When S diffusing along the (10-12)[1-210] STGB of hcp Ru is calculated with PBEsol (remark: the same calculation in r2SCAN missed its lab check), the segregation energy referenced to the solute's lowest-energy site in bulk Ru (negative values favor segregation) is -1.53 eV. We ran r2SCAN on N diffusion along the coincidence interface of Ru(0001) with Ta-terminated WC-type TaN(0001) (16:13 coincidence cell, rotation angle 13.9°, TaN strained by 2.2% and 2.2%) (remark: this method missed its lab check; an idealized interface) and found that its segregation energy referenced to the solute's lowest-energy site in bulk Ru (negative values favor segregation) is -3.16 eV.